Calculated properties

## interstitial F at the Σ3 (112)[1-10] symmetric tilt grain boundary in CsCl-type NiAl, GB solute coverage = 2.49 atoms nm⁻²
r2SCAN + Landauer transport results
remark: this method missed its lab check on pure metals' clean boundaries; the solute changed the boundary's structure; may not be converged
segregation-induced change in GB specific resistance: 0.149 fΩ m²
resistance–area product (RA): 0.440 fΩ m²
mean electron reflectivity: 31.5 %
Landauer conductance per unit area: 0.7168 ×10¹⁵ S/m²

## RuAl (CsCl structure) Σ3 (112)[1-10] STGB containing W substituted for Ru, GB solute coverage = 1.15 atoms nm⁻²
LAK + Landauer transport results
remark: the same calculation in r2SCAN missed its lab check on pure metals' clean boundaries; may not be converged
segregation-induced change in GB specific resistance: 0.177 fΩ m²
resistance–area product (RA): 0.873 fΩ m²
mean electron reflectivity: 54.4 %
Landauer conductance per unit area: 0.6224 ×10¹⁵ S/m²